DFT results

According to r2SCAN+rVV10, an unsupported (011) nanosheet comprising 8 cationic layers of m-ZrO2 (P21/c) (NH-for-O exchange at a coverage of 3 per 38 Å² on each surface) (remark: not checked against measurements) has a mean cation Bader charge in cation layer 1 (counted from the surface, mean of both faces) of 2.52 e, a mean cation Bader charge in cation layer 2 (counted from the surface, mean of both faces) of 2.60 e, a mean cation Bader charge in cation layer 3 (counted from the surface, mean of both faces) of 2.66 e and a mean cation Bader charge in cation layer 4 (counted from the surface, mean of both faces) of 2.67 e.
At the r2SCAN level, a Zn atom (bonded to 4 O; 2.09 Å from the defect) at an O vacancy holding two H (charge +2; as one H on metal and a hydroxyl; the missing O was bonded to 1 Ga and 3 Zn; nearest metals Ga at 1.7 Å, Zn at 2.0 Å, Zn at 2.1 Å, Zn at 2.4 Å and Ga at 3.3 Å) in amorphous indium gallium zinc oxide with an atomic ratio of In:Ga:Zn = 1:3:6 (remark: not checked against measurements; a learned potential made the glass; includes a lasting rearrangement of the glass; without the cell's charged background, about 0.2 eV higher per unit of positive charge; with the core hole its sign may differ) shows an initial-state Zn 1s binding-energy shift (relative to its element's mean in the defect-free film) of 0.68 eV and an initial-state Zn 1s binding-energy shift (relative to the same atom without the defect) of -0.03 eV.
According to PBEsol, the open step along [11-2] on the (111) surface of cubic iridium (space group Fm-3m) (Ir atom coordinated by 11 atoms within 3.25 Å, non-reconstructed (465) vicinal with single-height steps separating terraces of width 13.6 Å) has an outward displacement from the bulk site (normal to the vicinal surface) of 0.06 Å, a mean change in its bond lengths from the bulk of 0.0 % and a centre of its occupied d states (relative to the Fermi level) of -3.60 eV.
According to harmonic transition-state theory on rev-vdW-DF2, splitting of chemisorbed Al(CH3)2ClF into adsorbed Al(CH3)2F and a chlorine adatom on Al-terminated Al3Ta(110) (remark: this method missed its lab check on barriers) has a log10 of the forward rate constant in s⁻¹ (200 °C) of 6.1, a log10 of the forward rate constant in s⁻¹ (300 °C) of 7.3, a log10 of the forward rate constant in s⁻¹ (400 °C) of 8.1 and a log10 of the backward rate constant in s⁻¹ (300 °C, per site at unit coverages) of 8.4.
According to r2SCAN+rVV10, the etch step *AuF2 + *F → AuF3(g) (the Au is an adatom, and takes F from the terrace) on Au(111) with 3.4 F/nm² on the terrace (1.16 nm² supercell) has a Bader charge of the reacting F atom at the transition state of -0.60 e.
At the LAK on r2SCAN geometries level, an O atom (bonded to 1 In and 2 Zn; 3.65 Å from the defect) at an O vacancy holding one H (charge +1; as H on metal; the missing O was bonded to 2 In, 1 Ga and 1 Zn; nearest metals Ga at 1.8 Å, In at 2.2 Å, In at 2.6 Å, Zn at 3.6 Å and Zn at 3.7 Å) in reduced-density amorphous InGaZnO4 (ρ = 5.53 g cm⁻³) (remark: such values missed their lab check; a learned potential made the glass; includes a lasting rearrangement of the glass) shows a quadrupole coupling C_Q of ¹⁷O of 6.05 MHz.
According to harmonic transition-state theory on rev-vdW-DF2, the reaction Mo(NH)(OH)Cl2* → Mo(OH)Cl2* + NH* on Mo/N-terminated β-Mo2N(001) (remark: this method missed its lab check on barriers; the program warned about an electronic state) has a log10 of the forward rate constant in s⁻¹ (200 °C) of -2.0, a log10 of the forward rate constant in s⁻¹ (300 °C) of 0.6 and a log10 of the forward rate constant in s⁻¹ (400 °C) of 2.4.
At the r2SCAN+rVV10 level, aluminum-doped ZrO2 in the polar Pca2_1 phase, Al on 6.25% of cation sites with compensating V_O on 1.56% of O sites (film orientation (111), biaxial strain -1%, one Zr30Al2O63 SQS, switching path: uniform, polar ↔ spacer layer swap) (remark: not checked against measurements; the polar phase is strongly distorted) shows a switching barrier of 19.6 meV per formula unit, an energy of the reversed state relative to the start, with the dopants left in place of 16.8 meV per formula unit, a spontaneous polarization (half the charge switched along c) of 38.3 μC/cm² and a spontaneous polarization (normal to the film) of 22.7 μC/cm².
At the r2SCAN with semicore states level, an In atom (bonded to 5 O at 2.05 to 2.26 Å) (the higher in coupling of 2 such) in amorphous indium gallium zinc oxide with an atomic ratio of In:Ga:Zn = 2:1:1 (quenched sample no. 3, free of defects) (remark: such values missed their lab check, which had only other elements; a learned potential made the glass) shows a quadrupole coupling C_Q of ¹¹⁵In of 202 MHz.
According to PBEsol with a finer k-mesh on r2SCAN+rVV10 geometries, (0001)-oriented wurtzite Al0.67Sc0.33N between shorted (111)-oriented platinum electrodes (8 cation planes thick, ordered alloy with zigzag chains of the rarer cation, fcc Pt strained to fit the film, abrupt single-domain model, with 1/3 N removed for each outermost cation at its top interface, polarized toward the top interface) (remark: not checked against measurements; includes any change in the interface's reconstruction) has an energy change from the stoichiometric interface (relative to N2 at 0 K, uncorrected) of 1.95 eV per N removed.
According to r2SCAN with HSE06 band edges, interstitial Co in GaAl7N8 (space group Cm) (an ordered alloy) (remark: a lower state may be missing; such peaks were too low in GaN) has an emission peak if radiative (hole capture at charge 0) of 2.64 eV.
According to B3LYP-D4/C-PCM, the third transition state in the aqueous cleavage of the Si-N bond of Si(NHSiH3)2F-NHSiH3 (a cluster model of silicon nitride) by water (helped by F⁻) (3 further explicit waters, etchant at 1 mol/L, associative path; at this point: Si-N breaks) has a Si-N distance (bond to the leaving group) of 2.498 Å and a magnitude of the imaginary frequency of 111 cm-1.
At the binary-encounter-Bethe (BEB) theory on Hartree-Fock orbitals with an ωB97M-V threshold level, gaseous CHFI (name: fluoroiodomethyl radical) (remark: not checked against measurements) shows an electron-impact ionization rate coefficient (Maxwellian electrons, kT = 2 eV) of 3.5e-16 m³/s, an electron-impact ionization rate coefficient (Maxwellian electrons, kT = 3 eV) of 2.4e-15 m³/s, an electron-impact ionization rate coefficient (Maxwellian electrons, kT = 5 eV) of 1.4e-14 m³/s and an electron-impact ionization rate coefficient (Maxwellian electrons, kT = 10 eV) of 6.1e-14 m³/s.
At the PBE0-D3(BJ)//ωB97X-D3(BJ) level, the gas-phase dissociative electron attachment e⁻ + ZrCl3(SMe) → ZrCl3⁻ + SMe (remark: not checked against measurements; a ground state's spin is unsure) shows a thermochemical threshold energy at 0 K of 2.24 eV.
At the RPBE//r2SCAN+rVV10 level, β-Si3N4(0001) with 6.0 NH2 and 6.0 NH per nm², after replacing 4.0 NH2 per nm² by Cl (1.50 nm² supercell) shows a shift of the vacuum level from the unmodified surface (against the potential deep in the slab) of 1.54 eV.
At the r2SCAN+rVV10//rev-vdW-DF2 level, the reaction 4 TaSi2(s) + Ta((CH3)3CN)(N(CH3)2)3(g) → Si3N4(s) + 5 SiC(s) + 5 TaC(s) + 27/2 H2(g) (remark: this method missed its lab check, putting depositions too far uphill) shows an electronic reaction energy of -7.19 eV, a reaction free energy with each gas at 1 bar (200 °C) of -16.43 eV, a reaction free energy with each gas at 1 bar (300 °C) of -17.74 eV and a reaction free energy with each gas at 1 bar (400 °C) of -19.07 eV.